First-principles data

TiCo4Cu [F-43m], neutral Co-on-Ti antisite, 24-atom cell, from the pure elements; PBEsol (remark: doubtful); E_f: 2.6 eV
TiV₂ [P6₃/mmc]; r2SCAN+D3(BJ); E_f: 0.1 eV atom⁻¹
ordered W₀.₂₅Mo₀.₇₅S₀.₇₅Se₁.₂₅ [Pm], substitutional Sb impurity at the Se site (site 4 of 5), 1 in 10; r2SCAN+D3(BJ) (remark: doubtful: the moment doesn't fit the electron count, so bands are partly filled on this k-mesh); total spin magnetic moment of the cell: 0.654 μB; maximum spin magnetic moment on a single atom: 0.152 μB
Na2MoO4 [Fddd], Nb substituting for Mo, 1 in 4; HSE06; substitution energy E_sub: 1.2 eV